Simulation summary

| crystal | symmetry | case | functional | remark | smallest-magnitude principal component of A(²⁷Al) [MHz] | principal ²⁷Al hyperfine coupling of second-largest magnitude [MHz] | principal ²⁷Al hyperfine coupling of largest magnitude [MHz] |
|---|---|---|---|---|---|---|---|
| alpha-alumina | #167 | interstitial Ru atom, charge -1, spin 1/2, about C1 symmetry, nucleus: Al with 4 O at 1.78 to 2.00 Å and 1 Ru at 2.28 Å, 2.28 Å from the atom with the most spin | HSE06 | this charge is never the stable one; the isotropic part lacks core polarization | -17.2 | -19.6 | -21.6 |
| wurtzite aluminum nitride | - | Cd substituting for Al, charge +1, spin 1, about C1 symmetry, nucleus: Al with 4 N at 1.87 to 1.89 Å, 1.89 Å from the atom with the most spin, the lower in isotropic coupling's size of 2 such | HSE06 | the isotropic part lacks core polarization | -10.4 | -11.2 | -11.3 |